{"formula": "Ti", "case": "(10-10)-oriented slab, approx. thickness 11 Å, Ta instead of the outermost Ti", "xc": "WC", "DOS near EF (about ±0.2 eV) [states/eV per atom]": 1.284}
{"formula": "CsRbSb2O6", "sg": "Fm-3m", "case": "Tl incorporated on the Rb sublattice, substituted fraction x = 1/4", "xc": "r2SCAN+rVV10", "remark": "doubtful", "DOS near EF (about ±0.4 eV) [states/eV per atom]": 0.084}